Computed values

| formula | space group | functional | a [Å] | c [Å] | mass density [g cm⁻³] | mean nearest-neighbor separation [Å] | shortest O–neighbor distance in the first coordination shell [Å] | maximum first-shell O–neighbour separation r_max [Å] |
|---|---|---|---|---|---|---|---|---|
| PbCaRu2O6 | I-42m | GGA-PBE | 5.504 | 8.028 | 7.448 | 2.102 | 2.005 | 2.007 |